Crystal & Space group & Case & Theory & Remark & Result \\
\hline
HfO$_2$/SiO$_2$/(001) Si heterostructure & - & O atom (bonded to 1 Si at 1.62 Å and 1 Al at 1.70 Å with an angle of 136°; bonded to the added Al; at the Si/SiO2 interface at the channel's upper face) at a Si dangling bond (backed by two Si and one O) with Al in place of the Si (charge 0; 0.7 Å into the Si from the Si/SiO2 interface at the channel's upper face) in a stack & PBEsol ΔSCF on HSE06 geometries & atoms' shifts narrowly missed their lab check; one small model of the interface & O 1s chemical shift relative to the same atom in the absence of the defect -0.61 eV; initial-state component of the O 1s CLS vs. the same atom in the defect-free cell -0.59 eV; contribution of final-state screening to the oxygen 1s XPS shift compared with the same atom without the defect -0.02 eV \\
MgO & - & nearest-neighbor Ti$_{Mg}$–V$_{Mg}$ pair, charge 0, atom: O with 1 Ti at 2.00 Å and 5 Mg at 2.14 to 2.25 Å, 2.0 Å from the defect & PBEsol ΔSCF on r2SCAN geometries & such values missed their lab check & O 1s XPS chemical shift relative to the defect-free host 0.62 eV \\
SiO$_2$/Si$_{0.75}$Ge$_{0.25}$(001) strained to Si & - & O atom (bonded to 1 H at 1.05 Å and 2 Si at 1.72 to 1.73 Å; bonded to the added H; 4.2 Å into the amorphous SiO2 from the interface) at interstitial H (charge +1; 4.8 Å into the amorphous SiO2 from the interface) in a stack & r2SCAN ΔSCF on HSE06 geometries & atoms' shifts narrowly missed their lab check; one small model of the interface; the alloy is an ordered stand-in & O 1s binding energy shift relative to the average inside the defect-free amorphous SiO$_2$ 2.88 eV \\
amorphous Al$_2$O$_3$/amorphous InGaZn$_4$O$_7$ heterostructure & - & O atom (bonded to 1 Al at 1.80 Å, 1 Ga at 1.90 Å and 2 Zn at 2.01 to 2.19 Å; 2.6 Å from the defect's centre; 0.4 Å into the amorphous Al2O3 from the interface) at an O vacancy with added N (charge +2; spin moment 1 μB; 0.6 Å into the amorphous InGaZn4O7 from the interface) in a stack & HSE06 ΔSCF & atoms' shifts narrowly missed their lab check; one small model of the interface; the mean of any spin-split line; includes a wider rearrangement of the stack & O 1s chemical shift relative to the same atom in the absence of the defect 0.16 eV \\
hexagonal La$_2$O$_3$ & #164 & Cu$_{La}$ defect, charge 0, atom: O with 3 La at 2.27 to 2.33 Å, 2.5 Å from the defect & PBEsol ΔSCF on r2SCAN geometries & such values missed their lab check & ΔE$_B$(O 1s) relative to the same site in the perfect lattice -0.48 eV; O 1s core-level binding energy shift relative to the average over O sites in the perfect crystal -0.35 eV \\
HfZrO$_4$ & #7 & nearest-neighbor W$_{Hf}$–V$_{O}$ pair, polar orthorhombic phase, Hf and Zr in alternate (001) planes, charge -2, on the O site with 2 Zr at 2.04 to 2.16 Å and 1 Hf at 2.13 Å, atom: O with 1 W at 2.04 Å, 1 Zr at 2.10 Å and 1 Hf at 2.13 Å, 2.0 Å from the defect & HSE06 ΔSCF on r2SCAN geometries & such values missed their lab check & ΔE$_B$(O 1s) relative to the same site in the perfect lattice -0.47 eV; O 1s core-level binding energy shift relative to the average over O sites in the perfect crystal -0.71 eV \\
amorphous Si3N4 with 4.3 F and 4.3 NH per nm² & - & O atom (in O2; bonded to O, and to N of the surface) of reacted O2 (split into O (on N) and O (on Si)), coverage 0.86 per nm² & PBEsol ΔSCF on r2SCAN+rVV10 geometries & not checked against measurements; one small patch, and a learned potential made the glass; the surface is metastable, as it has a lower form; other products may be lower; less sure, as electrons probably drifted into a level that the hole pulls down & O 1s binding energy shift relative to O bonded to 2 H in gas-phase H$_2$O -1.15 eV \\
amorphous HfO2 on monolayer MoS2 & - & O atom (bonded to 3 Hf at 1.97 to 2.07 Å; 2.5 Å from the defect's centre; 6.5 Å into the amorphous HfO2 from the other interface) at an O vacancy (charge 0; 5.1 Å into the amorphous HfO2 from the interface) in a stack & r2SCAN ΔSCF on HSE06+D3(BJ) geometries & atoms' shifts narrowly missed their lab check; one small model of the interface & O 1s binding energy shift relative to the average inside the defect-free amorphous HfO$_2$ 0.17 eV \\